Calculated properties

Calculations on Mg3BN3 [P6_3cm, No. 185] with HSE06 yield a calculated band gap Eg of 2.5 eV.
Calculations on Ca3Pb2Ga2SiO12 [I4_1/acd, No. 142] (temperature: 300, mass of: Pb, mass: 118.7) with Boltzmann equation in r²SCAN, with Pb's mass set to 118.7 yield a coherence fraction κC/(κP + κC) at 300 K from r2SCAN BTE calculations with one element's mass modified of 19.68 %, a four-phonon scattering fraction for heat-carrying modes at 300 K from the Boltzmann transport equation with r2SCAN and an altered atomic mass for one element of 4.5 %, a mean free path Λ50 at which the normalized cumulative κ_lat reaches 0.5 (r²SCAN BTE, one element's mass modified, T = 300 K) of 43.3 nm, a lattice thermal conductivity along the a axis at 300 K from the Boltzmann transport equation in r2SCAN with the atomic mass of one element changed of 3.66 W m⁻¹ K⁻¹, a phonon thermal conductivity along the b axis at T = 300 K from r²SCAN Boltzmann transport calculations with the mass of one atomic species modified of 3.66 W m⁻¹ K⁻¹ and a c-axis lattice thermal conductivity at 300 K from the Boltzmann transport equation in r2SCAN with the atomic mass of one element altered of 4.40 W m⁻¹ K⁻¹.
With derived from AMSET without the carriers' screening of phonons (r²SCAN's bands fitted to HSE06's, with spin-orbit coupling), and from the phonons' Boltzmann equation (r²SCAN+rVV10), we obtain for Cu2ZrSe3 [C2/m, No. 12] an n-type zT_max at 600 K with κ_lat extrapolated from 300 K of 0.62.
With r2SCAN, we obtain for K5(CN2)3 [Im-3m] a reflectivity difference ΔR between polarisations at λ = 800 nm of 0 points.
Calculations on the (100) surface of Ca4Bi6O13 [Amm2] with r²SCAN+rVV10 yield a γ_surf of 0.7 J/m^2.
With r²SCANh, we obtain for Be2SnGeSb4 [I-4, No. 82] a formation energy from the elements of 0.0 eV/atom.
Calculations on GaSb3Se6 [P2_1/m, No. 11] with HSE06 yield a calculated minimum direct band gap of 0.70 eV.
With HSE06, we obtain for Cu6Zn3Sn3Se4S8 [Cm, No. 8] a calculated band gap Eg of 0.9 eV.
With optB86b-vdW, we obtain for NbMoSe4 [Cm] a net magnetization of 0.0 Bohr magnetons per atom.
Calculations on Ta6Fe16Si7 [Fm-3m, No. 225] with PBEsol yield a formation energy from the elements of -0.5 eV/atom.
With r2SCAN, we obtain for Ni4AlGe3 [R3, No. 146] a modulus of elasticity in shear of 47 GPa and an elastic modulus (E) of 127 GPa.
Calculations on Li2AuGa [F-43m, No. 216] with r2SCAN yield a modulus of elasticity in shear of 32 GPa and an elastic modulus (E) of 83 GPa.
Calculations on Sr3(BO3)2 [R-3c, No. 167] with Boltzmann equation in the hybrid HSE06 yield a phonon ⟨Γ/ω⟩ at 300 K (HSE06, BTE) of 8.80 %.
With r2SCAN, we obtain for NbMo3 [Fm-3m] a net magnetization of 0.0 Bohr magnetons per atom.
Calculations on KAuSe [Cmcm, No. 63] with r2SCAN yield a net magnetization of 0.0 Bohr magnetons per atom.
Calculations on antiperovskite La3AlN [Pm-3m, No. 221] with r2SCAN yield a phonon-limited resistivity at 300 K along the most conductive direction (r2SCAN, with any spin-orbit correction) of 39.58 μΩ·cm.
With Boltzmann equation in r²SCAN, with Sb's mass set to 74.9, we obtain for ordered Ga0.75Al0.25Sb [P-43m, No. 215] (temperature: 300, mass of: Sb, mass: 74.9) a directionally averaged κL at 300 K from the r2SCAN phonon BTE with one element's mass altered of 26.94 W m⁻¹ K⁻¹, a largest eigenvalue of κ_lat (r2SCAN, phonon BTE, T = 300 K, one element's mass altered) of 26.94 W m⁻¹ K⁻¹, a κ_lat along the lowest-conductivity axis (T = 300 K, BTE, r²SCAN, mass of one atomic species changed) of 26.94 W m⁻¹ K⁻¹, a κL,max/κL,min at 300 K (r²SCAN, BTE, mass of one element modified) of 1.00, a direction-averaged κL at 300 K without isotope scattering (r2SCAN phonon BTE, modified atomic mass for one element) of 27.51 W m⁻¹ K⁻¹ and a mean fractional linewidth ⟨Γ/ω⟩ at T = 300 K from the phonon BTE (r2SCAN, one element assigned a different mass) of 0.52 %.
With r2SCAN, we obtain for Zn3BeS4 [I-42m] (temperature: 300) a lattice thermal conductivity along the most conductive direction at 300 K (BTE, r2SCAN) of 19.53 W m⁻¹ K⁻¹, a r2SCAN-BTE orientationally averaged lattice thermal conductivity at 300 K in the isotopically pure limit of 19.97 W m⁻¹ K⁻¹, a four-phonon scattering fraction for heat-carrying modes at 300 K from the Boltzmann transport equation with r2SCAN of 10.0 %, a thermal-conductivity-weighted median phonon mean free path at 300 K from r2SCAN BTE calculations of 245.2 nm, a r2SCAN phonon thermal conductivity in the a direction at 300 K from Boltzmann transport theory of 18.39 W m⁻¹ K⁻¹ and a κL along b at 300 K (r2SCAN, phonon BTE) of 18.39 W m⁻¹ K⁻¹.
With r²SCAN, with independent particles, we obtain for ScPtGa [Pnma] a thin-film extinction coefficient (k) at λ = 365 nm of 2.38 and a Re(ñ) of the film at 365 nm of 2.70.
Calculations on Cs2HgGeTe4 [I-42m] with r²SCAN+rVV10 (remark: without LO-TO splitting) yield a top zone-centre optical mode of 220 1/cm.
Calculations on Ga4Bi3As [P-43m, No. 215] with Meep, on r²SCAN+rVV10 yield an ER of the wire-grid polarizer (WGP) at 193 nm of 10.9 dB and a WGP transmittance at 193 nm of 29 %.
Calculations on YB6 [Pm-3m, No. 221] with Meep, on r²SCAN yield an ER of the wire-grid polarizer (WGP) at 365 nm of 22.2 dB and a WGP transmittance at 365 nm of 68 %.
Calculations on galenobismutite (PbBi2S4) with r²SCAN+rVV10 yield a bulk modulus K of 34 GPa. When it is measured, the bulk modulus is 43.9 GPa (galenobismutite, single crystal, single-crystal X-ray diffraction).
With r²SCAN+rVV10, we obtain for LaHfRh [Pnma, No. 62] a calculated band gap Eg of 0.0 eV.
Calculations on Cs2ZrO3 [Cmcm] with r2SCAN yield a modulus of elasticity in shear of 20 GPa and an elastic modulus (E) of 52 GPa.
Calculations on AgMg2AlTe4 [I-42m, No. 121] with r2SCAN yield a r2SCAN phonon thermal conductivity in the a direction at 300 K from Boltzmann transport theory of 2.85 W m⁻¹ K⁻¹, a κL along b at 300 K (r2SCAN, phonon BTE) of 2.85 W m⁻¹ K⁻¹, a c-axis phonon thermal conductivity κph at T = 300 K (Boltzmann transport equation, r²SCAN meta-GGA) of 2.90 W m⁻¹ K⁻¹, a thermal-conductivity-weighted median phonon mean free path at 300 K from r2SCAN BTE calculations of 106.6 nm, a r2SCAN-BTE orientationally averaged lattice thermal conductivity at 300 K in the isotopically pure limit of 2.90 W m⁻¹ K⁻¹ and a four-phonon contribution to the total scattering rate of heat-carrying phonons at 300 K (r2SCAN) of 23 %.
Calculations on ordered Ga0.75Al0.25P [P-43m, No. 215] with HSE06 yield a calculated band gap Eg of 2.3 eV.
Calculations on fergusonite LaNbO4 [C2/c] with r2SCAN yield a ρ of 5.85 g/cc, an energy above the convex hull of competing phases of -84 meV atom⁻¹ and an atomization energy per atom of 7.05 eV/atom. When it is measured, the density is 5.906 g/cm³ (monoclinic, powder, X-ray density, XRD unit cell).
Calculations on HfVF6(100) surface [Fm-3m, No. 225] with r2SCAN yield an E_vac − E_VBM of 4.7 eV.
Calculations on ordered GaTe0.5S0.5 [P3m1, No. 156] with an independent-particle absorption spectrum (r²SCAN, shifted to HSE06's gap) yield a calculated absorption onset relative to the band gap of 1.09 eV, a birefringence at 589 nm of 0.114 and a n(589 nm) of 3.08.
With r²SCAN+rVV10, we obtain for Nb2PdSe6 [C2/m, No. 12] a ρ of 6.36 g/cc, an energy above the convex hull of competing phases of -4 meV atom⁻¹, an atomization energy per atom of 4.61 eV/atom and a N(EF) of 0.17 per eV per atom.
With r²SCANh, we obtain for HgGeN2 [Pna2_1, No. 33] a calculated band gap Eg of 1.1 eV.